{"formula": "BiIn2SbTe6", "sg": "Pm", "case": "sheet, 1 layer", "xc": "PBEsol+D3", "remark": "doubtful", "valence band maximum below the vacuum level [eV]": 4.8}